With HSE, we obtain for TiSe$_2$ [#141] a density of states within about 0.2 eV of the Fermi energy of 0.077 states/eV per atom.
With HSE, we obtain for TaCr2N [Cmmm] a density of states within about 0.2 eV of the Fermi energy of 0.489 states/eV per atom and an average v$_F$ of 4.556 10⁵ m/s.
With r2SCAN+SOC, we obtain for Ga$_3$InAsSb$_3$ [#8] (at 1.5 gigapascals) a density of states within about 0.2 eV of the Fermi energy of 0.365 states/eV per atom.
Calculations on PdAu [#59] with DFT-LDA (remark: doubtful: the average over energy may be far from the value at the Fermi level itself, and can even change the other way) yield a density of states within about 0.2 eV of the Fermi energy of 0.955 states/eV per atom and an average v$_F$ of 3.268 10⁵ m/s.
With r2SCAN+SOC, we obtain for Sn$_2$Ag [#225] (+1.6% (111) biaxial strain) a density of states within about 0.2 eV of the Fermi energy of 0.459 states/eV per atom, an average v$_F$ of 10.41 10⁵ m/s and a mean biaxial stress (tension positive) of -0.166 GPa.
Calculations on Pt$_3$SrP [#99] with HSE yield a density of states within about 0.2 eV of the Fermi energy of 0.499 states/eV per atom, an arithmetic mean of the Voigt and Reuss shear moduli of 22.46 GPa, an isotropic Young's modulus in the Voigt–Reuss–Hill (VRH) scheme of 63.81 GPa, an elastic stiffness constant C$_{11}$ of 176.5 GPa, an elastic stiffness constant C$_{12}$ of 76.95 GPa and an elastic stiffness constant C$_{13}$ of 134.8 GPa.
Calculations on PbZnAg$_2$Te$_4$ [#121] with HSE yield a density of states within about 0.2 eV of the Fermi energy of 0.086 states/eV per atom.
Calculations on Sn$_2$Mn$_2$Ca [#139] (lattice parameters set to BaMn$_2$Sn$_2$ values) with HSE yield a density of states within about 0.2 eV of the Fermi energy of 0.199 states/eV per atom and a largest single-site spin moment (m$_{max}$) of 4.554 μB.
With BEEF-vdW, we obtain for GaMgLi$_2$ [#225] a density of states within about 0.2 eV of the Fermi energy of 0.309 states/eV per atom, an average v$_F$ of 9.523 10⁵ m/s, a polarization-averaged intraband plasma energy of 6.640 eV and an orientation-averaged ρλ product of 10.76 10⁻¹⁶ Ω m².
Calculations on AgCrTe$_4$ [#10] with GGA-PBEsol (remark: not the ground state) yield a density of states within about 0.2 eV of the Fermi energy of 0.422 states/eV per atom, a spin polarisation of the electronic states near the Fermi level of -17.86 %, an arithmetic mean of the Voigt and Reuss shear moduli of 17.78 GPa, an isotropic Young's modulus in the Voigt–Reuss–Hill (VRH) scheme of 45.82 GPa, a largest single-site spin moment (m$_{max}$) of 2.733 μB and a Hill-averaged Poisson ratio of 0.289.
With optB88-vdW, we obtain for InCuPtSc [#216] (lattice parameters set to ScPtPdIn values) a density of states within about 0.2 eV of the Fermi energy of 0.560 states/eV per atom and an average v$_F$ of 5.458 10⁵ m/s.
Calculations on RhFe$_5$ [#12] with mBEEF yield a density of states within about 0.2 eV of the Fermi energy of 0.532 states/eV per atom, a spin polarisation of the electronic states near the Fermi level of -43.90 % and a largest single-site spin moment (m$_{max}$) of 2.874 μB.
With r²SCAN, we obtain for A15 Ta3Au [Pm-3n] (+0.5% biaxial strain in the (001) plane) a density of states within about 0.2 eV of the Fermi energy of 1.385 states/eV per atom, an E(ε) − E(0) of 1.192 meV/atom and a mean biaxial stress (tension positive) of 2.248 GPa.
With r²SCAN, we obtain for CuRuMoW [#25] a density of states within about 0.2 eV of the Fermi energy of 0.712 states/eV per atom, an average v$_F$ of 4.108 10⁵ m/s, a polarization-averaged intraband plasma energy of 5.252 eV and an orientation-averaged ρλ product of 8.786 10⁻¹⁶ Ω m².
Calculations on Pt2Si [I4/mmm] (-1.2% biaxial strain in the (100) plane) with r²SCAN yield a density of states within about 0.2 eV of the Fermi energy of 0.248 states/eV per atom, an average v$_F$ of 10.49 10⁵ m/s, an E(ε) − E(0) of 3.808 meV/atom and a mean biaxial stress (tension positive) of -3.161 GPa.
With r²SCAN, we obtain for ZnAuHf$_4$N$_2$ [#187] a density of states within about 0.2 eV of the Fermi energy of 0.395 states/eV per atom.
Calculations on LuCo2BGe [I4mm] with GGA-PBEsol yield a density of states within about 0.2 eV of the Fermi energy of 0.420 states/eV per atom, an arithmetic mean of the Voigt and Reuss shear moduli of 107.6 GPa, an isotropic Young's modulus in the Voigt–Reuss–Hill (VRH) scheme of 265.2 GPa, an elastic stiffness constant C$_{11}$ of 300.6 GPa, an elastic stiffness constant C$_{12}$ of 123.7 GPa and an elastic stiffness constant C$_{13}$ of 111.2 GPa.
With optB88-vdW, we obtain for Pd3Au [I4/mmm] (-2.25% biaxial strain in the (100) plane) a density of states within about 0.2 eV of the Fermi energy of 1.571 states/eV per atom, an average v$_F$ of 2.318 10⁵ m/s, an E(ε) − E(0) of 5.276 meV/atom and a mean biaxial stress (tension positive) of -2.630 GPa.
Calculations on ZnPd$_6$Ta [#123] with MS-B86bl yield a density of states within about 0.2 eV of the Fermi energy of 0.465 states/eV per atom.
With r²SCAN, we obtain for Ru$_3$Ta$_5$ [#65] a density of states within about 0.2 eV of the Fermi energy of 0.556 states/eV per atom.
With PBEsol+SOC, we obtain for BiLu$_2$Te [#166] a density of states within about 0.2 eV of the Fermi energy of 0.415 states/eV per atom.
Calculations on CuAuBa$_2$ [#38] (lattice parameters set to Ca$_2$AuCu values) with OFR2 yield a density of states within about 0.2 eV of the Fermi energy of 0.830 states/eV per atom and an average v$_F$ of 4.003 10⁵ m/s.
Calculations on Al$_2$CuCo$_3$ [#99] (+1.5% (001) biaxial strain) with optB88-vdW yield a density of states within about 0.2 eV of the Fermi energy of 0.782 states/eV per atom, a spin polarisation of the electronic states near the Fermi level of -40.09 %, a largest single-site spin moment (m$_{max}$) of 1.344 μB, an E(ε) − E(0) of 2.102 meV/atom and a mean biaxial stress (tension positive) of 1.964 GPa.
Calculations on Sc$_3$YC$_2$Te$_2$ [#156] with HSE yield a density of states within about 0.2 eV of the Fermi energy of 0.177 states/eV per atom.
Calculations on Zr$_2$ScN$_3$ [#164] with r2SCAN+SOC yield a density of states within about 0.2 eV of the Fermi energy of 0.259 states/eV per atom.
With BEEF-vdW, we obtain for RuYSi [#129] a density of states within about 0.2 eV of the Fermi energy of 0.674 states/eV per atom.
Calculations on AgAuNb [#67] with HSE yield a density of states within about 0.2 eV of the Fermi energy of 0.271 states/eV per atom.
Calculations on RhTa$_4$ [#87] with HSE yield a density of states within about 0.2 eV of the Fermi energy of 0.523 states/eV per atom.
Calculations on MnW$_3$Hf$_2$ [#166] with r²SCAN yield a density of states within about 0.2 eV of the Fermi energy of 0.491 states/eV per atom.
Calculations on Al$_4$Ni$_3$Fe [#123] ((100) biaxial strain, ε$_∥$ = +2.4%, ε$_⊥$ = 0) with r²SCAN yield a density of states within about 0.2 eV of the Fermi energy of 0.581 states/eV per atom, an E(ε) − E(0) of 16.00 meV/atom and a mean biaxial stress (tension positive) of 8.639 GPa.
With DFT-LDA, we obtain for AlCu$_3$S$_4$ [#121] (+0.75% axial strain in the [001] direction) a density of states within about 0.2 eV of the Fermi energy of 0.682 states/eV per atom.
With HSE, we obtain for Sn$_3$Ge$_3$C$_2$ [#160] a density of states within about 0.2 eV of the Fermi energy of 0.237 states/eV per atom.